When the reaction SiI2* → SiI* + I* on Si-terminated TaSi2(10-12) precovered with 15.7 Si per nm² (1.53 nm² cell) is calculated with harmonic transition-state theory on optB88-vdW//rev-vdW-DF2 (remark: the same calculation in rev-vdW-DF2 missed its lab check on clean surfaces' barriers; the barrier may be too high, as the path starts above the reactants' lowest state; counts from the reactant's rearranged layer; the top may be too high, as its layer is in a higher form than the reactant's; the layer is metastable), the log10 of the reaction probability per collision from the gas (300 °C) is 0.0.